First-principles data

WC run on orthorhombic BrCa3ClIP (Pmmm) (remark: doubtful: the cell and its end members may not have kept one structure) finished: energy of mixing from Ca3PClBr2 and Ca3PClI2 in the P4/mmm structure = 4.147 meV/atom